- rhombohedral Y6NbO12 (space group R-3): DFT-PBEsol formation energy -3.41 eV per atom
- defect chalcopyrite CdGa2Te4 (space group I-4): PET-OMat-S (machine-learned potential) formation energy -0.38 eV per atom